Simulation summary

Q: What does r²SCAN give for orthorhombic SnZnPdRu [Pmmm, orthorhombic]?
A: The interband ε2 (3 eV) is 13 and the interband ε2 (5 eV) is 8.5.

Q: What does r2SCAN+rVV10 give for orthorhombic MgTl₂LiCl₅ [Cmc2₁, orthorhombic]?
A: The field gradient Vzz (Li) is 0.104 ×10²¹ V/m², the field gradient's asymmetry (Li) is 0.61, the quadrupole coupling size (Li) is 0.100 MHz, the highest NQR line (Li) is 0.053 MHz, the field gradient Vzz (Mg) is 0.65 ×10²¹ V/m² and the field gradient's asymmetry (Mg) is 0.95.

Q: What does r²SCAN give for triclinic PbK₂P₂O₇ [P-1, triclinic]?
A: The hole mass (at 6° from b) is 4.4 m_e, the hole mass (at 15° from [10−1]) is 38 m_e and the hole mass (at 25° from [111]) is 50 m_e.

Q: What does r2SCAN+U give for CaTi4O8 [P-1]?
A: The mean Bader basin volume (Ca) is 13.0 Å³, the mean Bader basin volume (Ti) is 7.8 Å³ and the mean Bader basin volume (O) is 15.8 Å³.

Task: estimate the r2SCAN+rVV10 result for monoclinic C₈H₄CaO₄ [P2₁/c, monoclinic].
Answer: volume 11.7 Å³ per atom

Task: estimate the r²SCAN result for trigonal Nb₄Eu₅O₁₅ [P-3m1, trigonal].
Answer: density 7.24 g/cm³

Task: estimate the HSE result for Ti3Ni2Pd2P4 [Pm].
Answer: calculated band gap 0.00 eV

Task: estimate the r²SCAN result for CePa8 [I4/mmm].
Answer: plasma frequency 7.00 eV, rms Fermi velocity 5.31 ×10⁵ m/s, resistivity times mean free path 5.58 ×10⁻¹⁶ Ω m², lowest plasma frequency 6.98 eV, highest plasma frequency 7.00 eV and resistivity times mean free path along best axis 5.55 ×10⁻¹⁶ Ω m²